DFT results

At the MS2 level, Te_I in rhombohedral CsICl2 (cesium dichloroiodate) (space group R-3m) (substituted fraction x = 1/8) (remark: doubtful: it includes the strain energy of another functional's geometry) shows a substitution energy E_sub of 1.16 eV.
According to WC, Au substituting for Pd in Ag4PdCuSn2 (space group Pm) (1 in 4) (remark: doubtful: it includes the strain energy of another functional's geometry) has a substitution energy E_sub of 0.47 eV.
According to DFT-PBE, Te substituting for S in pyrite-type PdS2 (space group Pa-3) (1 in 16) has a substitution energy E_sub of 0.27 eV.
At the SevenNet-l3i5 (machine-learned potential) level, Cl_F in α-calcium difluoride (substituted fraction x = 1/32) shows a substitution energy E_sub of 3.36 eV.